First-principles data

* bare Ru(0001), bis(cyclopentadienyl)cobalt adsorbed on a full inhibitor layer of (dimethylamino)trimethylsilane (bound by SiMe3(NMe2) → SiC5H14N* + ½ H2; 1.9 per nm²), 1.57 nm² cell: r2SCAN+rVV10 shortest C···C distance between the molecule and an inhibitor 3.09 angstrom, height of the precursor's Co relative to the undisturbed layer's topmost non-H atom 1.8 angstrom, net Bader charge of the adsorbed molecule 0.05 e